First-principles data

rev-vdW-DF2 gives the elementary step CHCHCHCHCCH* + O* → CHCHCCHCCH* + OH* on Ir(100) (remark: not checked against measurements) a ΔEr (each adsorbed species calculated separately) of -0.12 eV.

HSE06-D3(BJ)//r2SCAN+rVV10 with a CCSD(T) cluster correction predicts that the reaction N-H* + N-Si(NH2)3* → (N)2Si(NH2)2* + NH3 (condensation; following N-H* + SiCl4 → N-SiCl3* + HCl and then N-SiCl3* + NH3 → N-SiCl2(NH2)* + HCl and then N-SiCl2(NH2)* + NH3 → N-SiCl(NH2)2* + HCl and then N-SiCl(NH2)2* + NH3 → N-Si(NH2)3* + HCl; the grafted Si is bonded to one NH of the surface) on β-Si3N4(0001) with respective NH2 and NH surface densities of 6.0 and 6.0 nm⁻² (1.50 nm² cell) (remark: not checked against measurements) has a ΔE_rxn (to separated products) of 0.47 eV.

RPBE//rev-vdW-DF2 gives the SiF dissociation step on Co/Si-terminated CoSi2(110) (SiF(a) → F(a) + Si(a)) (remark: not checked against measurements) a ΔEr (each adsorbed species calculated separately) of 0.66 eV.

HSE06-D3(BJ)//r2SCAN+rVV10 gives the etch step (*Ge)2GeF2 + F(g) → (*Ge)GeF3 + *Ge• (F• breaking the Ge-Ge back bond; once the site has reacted with 1 F2) on Ge(100)-(2×1) passivated with one F per dimer atom (two per dimer) (1.28 nm² cell) (remark: not checked against measurements; its electronic state is in doubt) a ΔE from the separated reactants to the product of -2.83 eV.

rev-vdW-DF2 predicts that the reaction CH2OH* → HCHO* + H* on Al-terminated NiAl(100) (remark: not checked against measurements) has a ΔEr (each adsorbed species calculated separately) of -0.94 eV.

rev-vdW-DF2 predicts that dissociation of adsorbed NiCl2 into NiCl* and Cl* on Ni-terminated δ-Ni2Si(100) (lattice parameters b < a < c) bearing 5.7 I atoms per nm² (1.05 nm² cell) (remark: this method puts whole depositions too far uphill; it may split as it lands) has a ΔEr (each adsorbed species calculated separately) of -0.21 eV.

rev-vdW-DF2 gives the reaction Hf(MeCp)2(CH3)* → Hf(MeCp)(CH3)* + (MeCp)* on Hf/N-terminated HfN(100) (remark: this method puts whole depositions too far uphill) a ΔEr (each adsorbed species calculated separately) of -0.60 eV.

rev-vdW-DF2 on r2SCAN+rVV10 geometries predicts that the reaction Ge-Se + HF → Ge-F + H-Se of one molecule with one Ge-Se bond in amorphous GeSe2 (at one 2.4 Å bond picked for a low product, with the attacked Ge bonded to 4 Se, and the leaving Se to 2 Ge at an angle of 79° to the bond) (remark: the same calculation in r2SCAN+rVV10 missed its lab check on reaction energies; a learned potential made the glass) has a reaction energy relative to the gas-phase molecule and the pristine glass (negative = exothermic) of -0.22 eV.

optB88-vdW//rev-vdW-DF2 predicts that the reaction Al(N(CH3)2)2(EtCp)* → Al(N(CH3)2)(EtCp)* + N(CH3)2* on Al/Ru-terminated RuAl(110) (remark: this method puts whole depositions too far uphill; an adsorbate's ring lies on the surface, and has nearly left its metal) has a ΔEr (each adsorbed species calculated separately) of 0.60 eV.

r2SCAN+rVV10 gives the reaction H2(g) + Cl* → H* + HCl(g) (exchange with a surface group; the molecule's H atom bonds to the surface group's Cl atom, and the rest of the molecule stays on the surface) at a surface Ga atom on otherwise clean GaP(110) (a neighbouring P bears H, 1.25 nm² cell) (remark: not checked against measurements) an overall reaction energy ΔE (isolated reactants → isolated products) of 1.10 eV, an energy of reaction with all products still adsorbed, relative to the isolated reactants of 0.57 eV and a desorption energy of the gas-phase product of 0.53 eV.

r2SCAN+rVV10 gives the etch step *NH + HCl(g) → Cl (held as an anion, near the surface but with no covalent bond to it) + *NH-H (HCl splitting its H-Cl bond) on AlN(10-10) surface with one OH on every surface Al atom and one H on every surface N atom (0.93 nm² cell) (remark: not checked against measurements; other bonds change too; the surface is metastable, as it has a lower form) a reaction energy ΔEr (product relative to isolated reactants) of -0.82 eV.

rev-vdW-DF2//r2SCAN+rVV10 predicts that the reaction Ga(CH3)2* → GaCH3* + CH3* (decomposition of an adsorbed fragment; the group's CH3 moves to a surface Ga atom that is three or more bonds from its site, and its Ga atom bonds to a surface Sb atom that is two bonds from its site) at two bonded surface atoms (Ga-CH3 and Sb-Ga(CH3)2) on otherwise bare GaSb(110) (1.58 nm² cell) (remark: not checked against measurements) has a reaction energy, E(products) − E(reactants) of 0.51 eV and a reaction energy to the product, at the best site found of 0.08 eV.

optB88-vdW//rev-vdW-DF2 predicts that the elementary step cyclo-CH(O)CHCHCHCH* → (Cp)* + O* over Pt(111) (remark: not checked against measurements) has a ΔEr (each adsorbed species calculated separately) of -0.17 eV.

r2SCAN+rVV10 gives the etch step (*O)3Si(CH3) + HF(g) + H2O(g) → (*O)3SiF + CH4(g) + H2O(g) (HF replacing CH3, with H2O as the proton's relay) on (101) surface of α-cristobalite SiO2 with a single-silanol density of 4.9 nm⁻² (1.63 nm² cell) (remark: not checked against measurements; other bonds change too) an overall reaction energy (isolated reactants to isolated products) of -1.41 eV, a reaction energy ΔEr (free reactants to adsorbed products, desorption excluded) of -1.91 eV and an E_des (both gaseous products together) of 0.50 eV.

RPBE//r2SCAN+rVV10 predicts that the reaction Br* + H* → HBr(g) (recombinative desorption) at the two atoms of the upper terrace's last dimer (Si-Br and Ge-H) on otherwise hydrogen-covered silicon (001)-(2×1) surface with SB steps in the rebonded configuration (4.73 nm² cell) (remark: not checked against measurements) has an energy of reaction to the separated products of 2.10 eV.

rev-vdW-DF2 predicts that dissociation of adsorbed Si3H8 into SiH3SiH2SiH2* and H* on the Ru/Si-terminated (110) surface of CsCl-type RuSi at an O precoverage of 12.3 nm⁻² (0.97 nm² cell) (remark: not checked against measurements; the surface itself rearranges; the layer rearranges into a lower form than its reference; an adsorbed state may be short-lived; it may split as it lands; the layer has a lower arrangement that the search missed; the search may have missed a lower arrangement of the layer; may include a further rebuilding of the surface) has a ΔEr (each adsorbed species calculated separately) of 0.07 eV.

rev-vdW-DF2 gives SiI3N(CH3)2* → N(CH3)2* + SiI3* on the Mo/Si-terminated tetragonal MoSi2(110) surface (remark: not checked against measurements) a ΔEr (each adsorbed species calculated separately) of -0.35 eV.

optB88-vdW//rev-vdW-DF2 predicts that the dissociation of adsorbed N2H4 into adsorbed NH2NH and H on CO-precovered Ru(0001) (9.8 CO per nm²) (1.02 nm² cell) (remark: not checked against measurements) has a ΔEr (each adsorbed species calculated separately) of -0.42 eV.

optB88-vdW//rev-vdW-DF2 predicts that the reaction Al(CH3CH(CH2)CH3)* + H* → Al* + CH3CH(CH3)CH3* on Al-terminated Ni2Al3(10-11) (remark: this method puts whole depositions too far uphill) has a ΔEr (each adsorbed species calculated separately) of 0.19 eV.

optB88-vdW//rev-vdW-DF2 gives the reaction AlH(CH3)2* → Al(CH3)2* + H* on Al-terminated Al3Ta(110) precovered with 3.6 N(CH3)2 per nm² (1.4 nm² cell) (remark: this method puts whole depositions too far uphill; the layer rearranges into a higher form than its reference, and a lower one may exist) a ΔEr (each adsorbed species calculated separately) of -0.25 eV.

optB88-vdW//rev-vdW-DF2 predicts that the reaction Hf(CH3)* + H* → Hf* + CH4* on Si-terminated HfSi(210) (axes b < c < a) (remark: this method puts whole depositions too far uphill) has a ΔEr (each adsorbed species calculated separately) of 0.46 eV.

r2SCAN+rVV10//rev-vdW-DF2 gives SiH2Cl2* → SiH2Cl* + Cl* on Ni-precovered, Si-terminated NiSi2(111) (15.6 Ni/nm²) (1.15 nm² cell) (remark: not checked against measurements; an adsorbed state may be short-lived; it may split as it lands) a ΔEr (each adsorbed species calculated separately) of -0.27 eV.

rev-vdW-DF2 gives the reaction Al(N(CH3)3)* → Al* + N(CH3)3* on Al/Cu-terminated η2-CuAl(001) (axes b < c < a) (remark: this method puts whole depositions too far uphill) a ΔEr (each adsorbed species calculated separately) of -0.15 eV.

RPBE//rev-vdW-DF2 predicts that the reaction Co(EtCp)2* → Co(EtCp)* + (EtCp)* on Co(0001) (remark: this method puts whole depositions too far uphill) has a ΔEr (each adsorbed species calculated separately) of -0.89 eV.